Computed values

According to DFT (PBEsol), tetragonal Zr₂TiHfBa₄O₁₂ (I4/mmm) has an energy of mixing ΔE_mix (reference states: Ba₂HfZrO₆ and Ba₂TiZrO₆, both in space group P4/mmm) of -0.249 meV/atom.